DFT results

Sc2CuSiN4 (P-6m2, #187) by DFT-PBE => density of states within about 0.2 eV of the Fermi level 0.491 states/eV per atom
δ-Al3Ni2 (P-3m1, #164) by DFT-r2SCAN => density of states within about 0.2 eV of the Fermi level 0.244 states/eV per atom
Ni3Zn3Ge2 (Pmm2, #25), shear strain of +1.12% between the [001] and [010] directions by DFT-r2SCAN => density of states within about 0.2 eV of the Fermi level 0.373 states/eV per atom, energy relative to the unstrained cell 0.231 meV/atom, shear stress 0.520 GPa
Hf2Ti3CN4 (R3m), -3% biaxial strain in the (0001) plane, other dimensions held by DFT-PBE => density of states within about 0.2 eV of the Fermi level 0.339 states/eV per atom, energy relative to the unstrained cell 39.56 meV/atom, mean in-plane stress, positive in tension -21.06 GPa
ZnGeN2 (P-6m2, #187) by DFT (LDA) (remark: doubtful) => density of states within about 0.2 eV of the Fermi level 0.338 states/eV per atom
Cu2Bi2SbNCl2 (R3m, #160), 1.5 GPa by DFT (LDA) => density of states within about 0.2 eV of the Fermi level 0.450 states/eV per atom
NiInSn (Amm2, #38) by DFT-PBEsol (remark: doubtful) => density of states within about 0.2 eV of the Fermi level 0.510 states/eV per atom
Si2GeSn (P3m1, #156), -4.5% biaxial strain parallel to (0001) by DFT-PBEsol => density of states within about 0.2 eV of the Fermi level 0.388 states/eV per atom, energy relative to the unstrained cell 36.98 meV/atom, mean in-plane stress, positive in tension -4.197 GPa
AlCu (P2_1/m, #11), (010)-plane biaxial strain: +2%, cell clamped out of plane by DFT-PBEsol => density of states within about 0.2 eV of the Fermi level 0.225 states/eV per atom, mean in-plane stress, positive in tension 4.700 GPa
Cu3Se2 (Cmm2, #35), -1.2% biaxial strain parallel to (001) by vdW-DF-C09 => density of states within about 0.2 eV of the Fermi level 0.813 states/eV per atom, mean in-plane stress, positive in tension -0.705 GPa
TiWSn6 (C2/m) by DFT (LDA) => density of states within about 0.2 eV of the Fermi level 0.836 states/eV per atom, largest spin moment on one atom 0.000 μB
IrCu2Al3 (Cmmm, #65) by DFT-PBEsol => density of states within about 0.2 eV of the Fermi level 0.249 states/eV per atom
C15 SrPd2 (Fd-3m), on the lattice of SrRh2 by PBEsol+SOC => density of states within about 0.2 eV of the Fermi level 0.476 states/eV per atom
Ge2Si (Fm-3m), on the lattice of Pt2Si by DFT-PBE => density of states within about 0.2 eV of the Fermi level 0.410 states/eV per atom, mean Fermi velocity 14.33 10⁵ m/s, elastic constant C11 165.9 GPa, elastic constant C12 152.2 GPa, elastic constant C44 -9.71 GPa
Cr3Ru3P2 (Pm, #6), cell parameters taken from Mo3Ru3P2 by DFT-PBEsol (remark: doubtful) => density of states within about 0.2 eV of the Fermi level 0.984 states/eV per atom, spin polarisation near the Fermi level 0.97 %, largest spin moment on one atom 1.957 μB
TiTaW6 (Pmmm) by AM05 => density of states within about 0.2 eV of the Fermi level 0.511 states/eV per atom
TiSnP2I2 (Pm, #6), cell parameters taken from HfSnP2I2 by PBE+D3(BJ) => density of states within about 0.2 eV of the Fermi level 0.388 states/eV per atom
Ru2PtNi (P2/m, #10) by optB88-vdW => density of states within about 0.2 eV of the Fermi level 1.576 states/eV per atom, mean Fermi velocity 3.011 10⁵ m/s
AgTl (P4/mmm) by DFT (LDA) => density of states within about 0.2 eV of the Fermi level 0.343 states/eV per atom, shear modulus (Hill average) 4.16 GPa, Young's modulus (Hill average) 12.24 GPa, elastic constant C11 74.58 GPa, elastic constant C12 64.99 GPa, elastic constant C13 71.89 GPa
Li6FePb2 (P-62m, #189) by DFT-PBE => density of states within about 0.2 eV of the Fermi level 0.783 states/eV per atom, spin polarisation near the Fermi level -64.78 %, largest spin moment on one atom 2.722 μB
LiVO2 (R3m, #160) by DFT-PBE (remark: doubtful) => density of states within about 0.2 eV of the Fermi level 0.544 states/eV per atom, mean Fermi velocity 2.684 10⁵ m/s
BaSb2 (C2/m, #12) by DFT-PBEsol (remark: doubtful) => density of states within about 0.2 eV of the Fermi level 0.268 states/eV per atom
VPtSi (F-43m, #216) by WC => density of states within about 0.2 eV of the Fermi level 0.821 states/eV per atom, mean Fermi velocity 1.662 10⁵ m/s, spin polarisation near the Fermi level 95.45 %, largest spin moment on one atom 0.958 μB
TiS2 (P-3m1), +3% biaxial strain in the (0001) plane, other dimensions held by PW91 (remark: doubtful) => density of states within about 0.2 eV of the Fermi level 0.138 states/eV per atom